Computed values

crystal, system, theory, remark, quadrupole coupling C_Q of ⁷¹Ga [MHz], field-gradient asymmetry η
low-density a-InGaZnO4 (ρ = 4.75 g/cm³), "Ga atom (bonded to 4 O; 3.25 Å from the defect) at an O vacancy holding one H (charge +1; as H on metal; the missing O was bonded to 2 In and 1 Ga; nearest metals Ga at 1.8 Å, In at 2.3 Å, In at 2.4 Å, Ga at 3.3 Å and Zn at 3.4 Å)", DFT (r2SCAN), "such values missed their lab check; a learned potential made the glass; the sign means little, as η is near 1", -14.3, 0.95